Computed values

vdW-DF-C09 predicts that HfVTa4Si4 (space group No. 83) (remark: doubtful: it includes the strain energy of another functional's geometry) has a mixing energy relative to VTa2Si2 and HfTa2Si2 in the P4/mbm structure of 21.76 meV atom⁻¹.